Task: estimate the RPBE on r²SCAN geometries result for one impact of a neutral 25 eV Ar atom on α-cristobalite SiO2(101), 2.4 nm⁻² OSiMe3 + 2.4 nm⁻² OH (incident along the normal, aimed at a point 0.1 Å from the highest Si atom, on a line that passes 0.87 Å from H 2.2 Å above the top and 1.28 Å from C 1.2 Å above the top, slab at 0 K, at the moment of the greatest force on the projectile) (remark: not checked against measurements; one trajectory, not a mean).
Answer: potential energy change ΔE_pot from the resting slab and far-off projectile 13.83 eV

Task: estimate the RPBE+D4 result for Ru diffusion along the coincidence interface of Cu(111) with two sheets of graphene (commensurate 12:13 surface cells, θ = 16.1°, ε(graphene) = -1.5%, -1.5%) (remark: the same calculation in r2SCAN missed its lab check; an idealized interface; its electronic state is unsure; its dispersion energy is unsure).
Answer: segregation energy relative to the most stable site in bulk Cu (negative = favourable) 0.12 eV

Task: estimate the RPBE on rescaled rev-vdW-DF2 geometries result for Cl out-diffusion at the Al/Ni-terminated NiAl(110) surface (areal density 1.4 Cl nm⁻², outward hop from the lowest-energy site between 2.15 and 4.3 Å deep to the lowest-energy on-surface site) (remark: not checked against measurements; the saddle leads to a state with a displaced host atom; not the effective barrier, as the route passes a lower minimum that would trap the atom).
Answer: transition-state energy relative to the initial state, excluding zero-point energy 0.09 eV

Task: estimate the r²SCAN on HSE06 geometries result for Y at a substitutional site in diamond (C) (charge 0, spin 1/2, about Cs symmetry, nucleus: C with 4 C at 1.50 to 1.56 Å, 2.16 Å from the atom with the most spin, mean of 2 alike) (remark: in a test radical the isotropic part was over 25% off the all-electron value).
Answer: isotropic ¹³C hyperfine coupling constant 8.56 MHz and axial component b of the carbon-13 hyperfine tensor (A∥ = a + 2b) 1.53 MHz

Q: What does HSE06 give for a complex of H at an interstitial site and Al replacing Zr in monoclinic ZrO2 (space group P21/c) (charge -1, spin 1/2, about C1 symmetry, nucleus: Zr with 7 O at 2.07 to 2.32 Å, 3.32 Å from the atom with the most spin) (remark: hardly checked against measurements for such a metal; this charge is never the stable one; much of the isotropic part may be the PAW potential's error; the isotropic part is numerically unsure by about 3 MHz; the orbital term is left out, and may be large; the isotropic part lacks core polarization)?
A: The isotropic component of the ⁹¹Zr hyperfine tensor is 13.6 MHz.

Q: What does r²SCAN ΔSCF on r²SCAN+rVV10 geometries give for a Cl atom (bonded to Cl; accepting an H bond from N) of intact adsorbed Cl2 on aminated monoclinic HfO2(001) with 3.8 × 10¹⁴ cm⁻² bridging NH2 and 3.8 × 10¹⁴ cm⁻² bridging OH (θ = 0.95 nm⁻²) (remark: not checked against measurements; the surface is metastable, as it has a lower form; at best metastable, as a reacted form is lower; a bond of the surface opens)?
A: The Cl 2p3/2 binding energy shift relative to Cl bonded to Cl in gas-phase Cl2 is -6.00 eV, the Cl 2p3/2 initial-state shift vs Cl bound to Cl in gaseous Cl2 is -3.40 eV and the final-state contribution ΔE_final to the Cl 2p3/2 BE shift from Cl bonded to a neighboring Cl in gaseous Cl2 is -2.60 eV.

Q: What does r²SCAN give for MoP (space group P-6m2) (WC prototype, fully relaxed shear in the (0001)[1-100] slip system)?
A: The strain energy at 1.4% shear strain is 1.5 meV per atom, the strain energy at 3.5% shear strain is 9.6 meV per atom, the strain energy at 7% shear strain is 37.9 meV per atom, the strain energy at 10.5% shear strain is 82.9 meV per atom, the strain energy at 14% shear strain is 141.3 meV per atom and the strain energy at 17.5% shear strain is 206.9 meV per atom.

Task: estimate the ωB97X-D3(BJ) result for the gas-phase oxidative addition Mo(EtCp)2 + SiH4 → MoH(EtCp)2(SiH3).
Answer: change in entropy from reactants to products at 298 K and 1 bar -177.8 J/(mol K) and zero-point energy correction to the reaction enthalpy 16.1 kJ mol⁻¹

Q: What does rev-vdW-DF2 give for C2H5 adsorbed on Si-terminated HfSi(210) (axes b < c < a)?
A: The net adsorbate charge (Bader partitioning of the electron density) is -0.64 e, the work function change upon adsorption at one adsorbate per 1.07 nm² is -0.39 eV and the wavenumber of the stiffest harmonic adsorbate mode is 3002 cm-1.

Task: estimate the LAK on r²SCAN geometries result for an O atom (bonded to 3 In and 1 Zn; 2.86 Å from the defect) at an O vacancy holding one H (charge +1; as H on metal; the missing O was bonded to 3 In and 1 Zn; nearest metals In at 2.0 Å, Zn at 2.2 Å, In at 2.2 Å, In at 2.7 Å and Zn at 3.3 Å) in amorphous In-Zn-O with In:Zn = 2:1 (remark: such values missed their lab check; a learned potential made the glass).
Answer: ¹⁷O quadrupole coupling C_Q (eQV_zz/h) -2.18 MHz

Q: What does r²SCAN ΔSCF on r²SCAN+rVV10 geometries give for a C atom (bonded to H, 2 C and Co; one of 5 alike) of intact adsorbed CoCp(CO)2 on bare W(110) (coverage 0.88 per nm²) (remark: its lab check passed, but had no case like this; at best metastable, as a reacted form is lower)?
A: The C 1s core-level binding energy relative to E_F (calibrated against one experimental peak) is 284.54 eV.

Q: What does r²SCAN+rVV10 give for the reaction GaEt3 → GaEt2* + Et* (dissociative adsorption) on unpassivated Si(100) with a p(2×2) buckled-dimer reconstruction (in-plane supercell area of 1.18 nm²)?
A: The product bond length r(Ga–Si) for the newly formed bond is 2.40 Å and the product bond length r(C–Si) for the newly formed bond is 1.91 Å.

Task: estimate the HSE06 ΔSCF on r²SCAN geometries result for a complex of Ta replacing Hf and La replacing Hf in HfZrO4 (space group Pc) (polar orthorhombic phase, Hf and Zr in alternate (001) planes, charge 0, atom: O with 1 Zr at 2.02 Å, 1 Hf at 2.05 Å and 1 La at 2.22 Å, 2.2 Å from the defect) (remark: such values missed their lab check).
Answer: O 1s core-level shift relative to the same site in the perfect crystal -0.28 eV and O 1s core-level binding energy shift relative to the average over O sites in the perfect crystal -0.52 eV

Q: What does PBEsol on rescaled r²SCAN geometries give for a substrate-free layer, 1.45 nm thick, parallel to the (010) plane of PtSi (space group Pnma) (conduction along [100] at 300 K, 8 atomic planes thick) (remark: not checked against measurements)?
A: The ballistic conductance per unit width at E − E_F = -0.2 eV is 7.60 G₀/nm, the ballistic conductance per unit width at E − E_F = -0.1 eV is 7.67 G₀/nm, the ballistic conductance per unit width at E − E_F = +0.1 eV is 7.91 G₀/nm and the ballistic conductance per unit width at E − E_F = +0.2 eV is 6.90 G₀/nm.

Q: What does DD-PBE0 give for an interstitial N2 molecule in amorphous In-Ga-Zn oxide (In:Ga:Zn = 2:1:3) (averaged over sites lining the voids) (remark: a learned potential made the glass; not checked against measurements; a lower hop is often missed; one hop doesn't show how mobile it is)?
A: The barrier height of the easiest single hop of N2 to a new site, charge state 0 is 1.73 eV.

Q: What does HSE06 ΔSCF on r²SCAN geometries give for a complex of the O vacancy and the O vacancy in zircon-type ZrSiO4 (charge -2, atom: Zr with 5 O at 2.14 to 2.52 Å and 1 Si at 2.69 Å, 1.7 Å from the defect) (remark: such values missed their lab check, which had only other elements)?
A: The Zr 3d XPS chemical shift relative to the defect-free host is -3.73 eV.

Q: What does HSE06 ΔSCF on r²SCAN+rVV10 geometries give for a Se atom (bonded to 2 H, and to Al of the surface) of intact adsorbed H2Se on clean α-Al2O3(0001) (θ = 0.73 nm⁻²) (remark: not checked against measurements; at best metastable, as a reacted form is lower)?
A: The Se 3d5/2 binding energy shift relative to Se bonded to 2 H in gas-phase H2Se is -0.36 eV.

Q: What does optB88-vdW//rev-vdW-DF2 give for the reaction Ir(cod)(Cp)* + O* → Ir(Cp)* + cyclo[CH(O)CH2CH2CHCHCH2CH2CH]* on Ir(100) (cod: 1,5-cyclooctadiene) (remark: the same calculation in rev-vdW-DF2 missed its lab check; the path may rise further; only an estimate, as no saddle converged)?
A: The reaction barrier referenced to the separately adsorbed reactants is 1.77 eV.

Task: estimate the PBEsol ΔSCF on r²SCAN+rVV10 geometries result for a surface Mo atom (bonded to 10 Mo, and to 2 C of the adsorbate; level with the adsorbate-free surface's top heavy atom; one of 2 alike) beside intact adsorbed Mo(C6H6)2 on bare Mo(110) (coverage 0.89 per nm²) (remark: its lab check passed, but had no case like this; partly dissociated, with a bond stretched by over 18%).
Answer: Mo 3d5/2 core-level binding energy relative to E_F (calibrated against one experimental peak) 227.65 eV and Mo 3d5/2 BE shift from the substrate signal -0.25 eV

Q: What does r²SCAN give for an In atom (bonded to 6 O; 3.49 Å from the defect) at interstitial H (charge -1; as a hydroxyl; nearest metals In at 2.6 Å, In at 2.6 Å, In at 2.8 Å, In at 2.9 Å and Zn at 2.9 Å) in amorphous In-Ga-Zn-O (In:Ga:Zn = 10:1:1) (remark: such values missed their lab check, which had only other elements; a learned potential made the glass; metals trap two of the electrons, and in HSE06 such forms are almost never as stable as charge +1; includes a lasting rearrangement of the glass; the sign means little, as η is near 1)?
A: The nuclear quadrupole interaction constant C_Q(¹¹⁵In) is -140 MHz and the quadrupolar asymmetry parameter η_Q is 0.98.

Task: estimate the r²SCAN+rVV10 result for the etch reaction Fe(s) + Hhfac(g) → Fe(hfac)(g) + 0.5 H2(g) of Fe(s) (space group Im-3m) (remark: another spin state is close in energy).
Answer: net reaction energy per atom removed 2.74 eV

Task: estimate the r²SCAN with a full core hole result for an O atom (neighbours Ga at 1.91 Å (which has 5 O), In at 2.07 Å (5 O), In at 2.17 Å (5 O); 2.17 Å from the defect) at an O vacancy (charge 0; the missing O was bonded to 3 In and 1 Ga; nearest metals In at 1.8 Å, In at 2.0 Å, Ga at 2.1 Å, In at 2.7 Å and Ga at 3.7 Å) in amorphous In-Ga-O with In:Ga = 3:1 (broadened by 1 eV, energy scale aligned to the experimental peak of ZnO) (remark: not checked against measurements; a learned potential made the glass; it may ionize in a larger cell).
Answer: absolute height of the 1st of 4 peaks in the oxygen K-edge absorption spectrum 0.82 Mb, O K-edge XANES peak height (absolute cross section, 2nd of 4 peaks) 0.77 Mb, O K-edge absorption cross section at the 3rd of 4 peaks 0.73 Mb and O K-edge XAS intensity at the top of peak 4 of 4 (as a cross section) 0.28 Mb

Task: estimate the RPBE//rev-vdW-DF2 result for the reaction Co(CH3CH(CH3)NCHCNCH(CH3)CH3)* → Co* + CH3CH(CH3)NCHCNCH(CH3)CH3* on Co/Si-terminated CoSi(100) precovered with 12.8 Si per nm² (in-plane cell area 1.56 nm²) (remark: this method puts whole depositions too far uphill; the surface itself rearranges; the layer rearranges into a higher form than its reference, and a lower one may exist).
Answer: reaction energy for separately adsorbed reactants and products -0.35 eV

Task: estimate the r²SCAN+rVV10 result for one HCl molecule in amorphous GeSe2 (at one cell's lowest site, centred 3.39 Å from the nearest atom of the undisturbed glass, closest contact H to Se 2.34 Å, at rest) (remark: a learned potential made the glass).
Answer: guest harm. vib. freq. (highest, glass fixed) 2380 cm-1, ω_harm of the guest (2nd highest mode, fixed host) 490 cm-1, 3rd highest harmonic frequency of the guest (host atoms fixed) 440 cm-1, guest harm. vib. freq. (4th highest, glass fixed) 110 cm-1, guest harm. vib. freq. (5th highest, glass fixed) 80 cm-1 and guest harm. vib. freq. (6th highest, glass fixed) 40 cm-1